Computed values

Within DFT-LDA, the (010) surface of Y2ZnSn (space group P21/m) (8.4 Å film) (remark: doubtful: it includes the strain energy of another functional's geometry) is found to have a γ_surf of 1.2 J/m².

tetragonal neptunium sulfide NpS2 (001) (space group P4/nmm) (film 14.9 angstroms in thickness) was studied in HISS, where its calculated band gap equals 0.0 eV.

Within r2SCAN+rVV10, Zn substituting for Ti in C15 TiCo2 (space group Fd-3m) (1 in 8) is found to have an electronic density of states near the Fermi level (within about 0.4 eV) of 1.311 states/eV per atom.

Within HSE06 hybrid DFT, a F-for-O substitution (5-fold site) in cubic magnesium iron oxide Mg6FeO8 (space group Fm-3m) (1/16 substitution) is found to have a total spin magnetic moment of the cell of 7 μB and a maximum local spin moment of 4.123 μB.

orthorhombic Pb2Sn2S3Te (space group Amm2) was studied in rVV10 (remark: doubtful: the gap is so narrow that the bands may be inverted), where its electron effective mass equals 0.31 m0.

A neutral vacancy on the Al sublattice (site 1 of 2) in rhombohedral gallium aluminum arsenide GaAl6As7 (space group R3) (cell size N_atoms = 56) was studied in HSE06+SOC, where its calculated largest spacing between adjacent energy levels near the Fermi level equals 1.081 eV, its total spin magnetic moment of the cell equals 2.945 μB, its maximum local spin moment equals 0.281 μB and its maximum absolute m_orb over all atomic sites equals 0.006 μB.

W2P3 (space group C2/m) was studied in PET-OMAD-S (machine-learned potential), where its E_form equals -0.4 eV atom⁻¹.

rhombohedral Ta6NbCo6 intermetallic (space group R-3m) was studied in HSE06 hybrid DFT, where its electronic density of states near the Fermi level (within about 0.4 eV) equals 0.676 states/eV per atom.